Computed values

PBEsol on r2SCAN geometries run on an extra V atom in amorphous Ta50Si20N30, relaxed from the largest voids, mean over sites (remark: the same calculation in r2SCAN missed its lab check; a learned potential made the glass; single hops understate the barrier to diffusion) finished: barrier of the easiest single hop = 1.68 eV
r2SCAN+rVV10 run on free-standing (001) slab of monoclinic (P21/c) Hf₀.₅Zr₀.₅O₂ with 6 cation layers, planes alternating Hf and Zr, 2×1 in-plane supercell, unpassivated, 1 Sr substituting Hf plus 1 O vacancy per 53 Å² surface cell, dopants mid-film (remark: not checked against measurements; its sign can depend on which middle layer the dopants took) finished: change on doping in the vacuum-level step (face with the higher vacuum level before doping minus face with the lower vacuum level before doping) = -0.57 eV
DFT-HSE06 run on wurtzite AlN (P63mc), Zr on Al's site next to interstitial H, charge +1, spin 1/2, about Cs symmetry, nucleus: Al with 4 N at 1.88 to 1.90 Å, 3.92 Å from the atom with the most spin, mean of 2 alike (remark: this charge is never the stable one; the isotropic part lacks core polarization) finished: isotropic ²⁷Al hyperfine coupling a = 25.2 MHz, axial ²⁷Al hyperfine coupling b (A∥ = a + 2b) = 3.17 MHz
DFT-r2SCAN run on Ge-doped GaSb (F-43m, 6.25% of Sb sites substituted, 1.1×10²¹ cm⁻³), neutral dopants in a periodic supercell, lattice constants fixed at the undoped r2SCAN+rVV10 values, without SOC (remark: not checked against measurements) finished: band velocity relative to the undoped band's (corrected for the array's band folding, at the Fermi surface) = 1, spectral weight kept by the unfolded band (at the Fermi surface) = 97 %, share of the band on Ge (at the Fermi surface) = 4.7 %, share of the band on the replaced atom before doping (at the Fermi surface) = 4.7 %
G0W0@ωB97X-D3(BJ)//ωB97X-D3(BJ) run on gaseous SiMe(OSiH3), name: methyl(siloxo)silicon finished: binding energy of occupied level 1 (counted from the highest, with levels of like energy grouped) = 8.6 eV, binding energy of occupied level 2 (counted from the highest, with levels of like energy grouped) = 12.0 eV, binding energy of occupied level 3 (counted from the highest, with levels of like energy grouped) = 12.2 eV, binding energy of occupied level 4 (counted from the highest, with levels of like energy grouped) = 13.0 eV, binding energy of occupied level 5 (counted from the highest, with levels of like energy grouped) = 14.0 eV, binding energy of occupied level 6 (counted from the highest, with levels of like energy grouped) = 14.6 eV
PBE0-D3(BJ)/SMD//B3LYP-D4 run on the aqueous cleavage of the Si-O bond of Si(OSi(OH)3)2F-OSi(OH)3 (a cluster model of SiO2) by OH⁻, 3 further explicit waters, etchant at 1 mol/L, associative path (remark: this method missed its lab check; no saddle was found, so a constrained structure stands in for it) finished: Gibbs energy of the first transition state relative to the separated reactants (Si-O forms, 25 °C) = 6.7 kJ/mol
r2SCAN on HSE06 geometries run on diamond (carbon), cadmium on a lattice site (CdC), charge 0, spin 1, about C3v symmetry, nucleus: C with 4 C at 1.52 to 1.54 Å, 3.68 Å from the atom with the most spin, mean of 6 alike (remark: in a test radical the isotropic part was over 25% off the all-electron value) finished: isotropic ¹³C hyperfine coupling a = 3.83 MHz, axial ¹³C hyperfine coupling b (A∥ = a + 2b) = 0.82 MHz
transition-state theory on RPBE with r2SCAN+rVV10's prefactor run on Al_1 on Zn(0001) (remark: the same calculation in r2SCAN+rVV10 missed its lab check on barriers; the search for paths was incomplete; a saddle lies slightly off the traced path; the prefactor is assumed, and may be tenfold off) finished: rate per path of exchange with a surface atom (25 °C) = 360000 s⁻¹, rate per path of exchange with a surface atom (100 °C) = 8.7e+06 s⁻¹, rate per path of exchange with a surface atom (250 °C) = 3.2e+08 s⁻¹, rate per path of exchange with a surface atom (400 °C) = 2.4e+09 s⁻¹